Within HISS, O vacancy with added Se near the amorphous SiO$_2$/amorphous InGaZnO$_4$ interface (model 2) (0.5 Å into the amorphous InGaZnO4 from interface 1) (remark: one site in one model; includes a wider rearrangement of the stack; a lower structure may be missing; not checked against measurements) is found to have a binding energy with respect to atomic Se (positive = exothermic binding), q = +2 → +2 of 1.93 eV, a binding energy with respect to atomic Se (positive = exothermic binding) at E$_F$ = E$_V$ of amorphous InGaZnO$_4$ of 1.93 eV and an energy gain on capture of a free Se atom (positive if bound), Fermi level at the centre of the a-InGaZnO$_4$ gap of 1.93 eV.